Calculated properties

Within r²SCAN ΔSCF on r²SCAN+rVV10 geometries, a C atom (in CHO2; bonded to H and 2 O) of reacted HCOOH (split into CHO2 (on Hf) and H (on N)) on aminated m-HfO2(001) with 3.8 bridging NH2/nm² and 3.8 bridging OH/nm² (θ = 0.95 nm⁻²) (remark: its lab check passed, but had no case like this; the surface is metastable, as it has a lower form; other products may be lower; less sure, as electrons probably drifted into a level that the hole pulls down) is found to have a binding energy E_b of the carbon 1s level with respect to the vacuum level of the surface without adsorbates (calibrated to one measured line) of 293.55 eV.
Within PBEsol ΔSCF on r²SCAN+rVV10 geometries, a C atom (in a molecule with no bond to the surface; bonded to 3 H and C) of intact adsorbed HNEtMe on amorphous SiO2 with 4.1 OH per nm² (coverage 0.69 per nm²) (remark: its lab check passed, but had no case like this; one small patch, and a learned potential made the glass; the surface is metastable, as it has a lower form; at best metastable, as a reacted form is lower) is found to have a binding energy E_b of the carbon 1s level with respect to the vacuum level of the surface without adsorbates (calibrated to one measured line) of 290.08 eV.
A C atom (bonded to 3 H and N; C-N 1.45 Å; one of 9 alike) of intact adsorbed Ta(NMe2)5 on hydroxylated m-ZrO2(-111) at a bridging OH coverage of 4.5 nm⁻² (θ = 0.75 nm⁻²) was studied in PBEsol ΔSCF on r²SCAN+rVV10 geometries (remark: its lab check passed, but had no case like this; at best metastable, as a reacted form is lower; a bond of the surface opens), where its binding energy E_b of the carbon 1s level with respect to the vacuum level of the surface without adsorbates (calibrated to one measured line) equals 289.57 eV.
A C atom (bonded to 3 H and N; one of 6 alike) of intact adsorbed Ta(NtBu)(NMe2)3 on hydroxylated α-Al2O3(0001), with 15.3 bridging OH per nm² (coverage 0.73 per nm²) was studied in PBEsol ΔSCF on r²SCAN+rVV10 geometries (remark: its lab check passed, but had no case like this), where its binding energy E_b of the carbon 1s level with respect to the vacuum level of the surface without adsorbates (calibrated to one measured line) equals 289.70 eV.
A C atom (in C2H6Al; bonded to 3 H and Al) of the adsorbed product of the step AlHMe2 → AlMe2* + H* on bare W(110) (coverage 0.88 per nm²) was studied in PBEsol ΔSCF on r²SCAN+rVV10 geometries (remark: its lab check passed, but had no case like this; the product may have lower forms), where its C 1s binding energy (referenced to the Fermi level, calibrated to one measured line) equals 283.29 eV.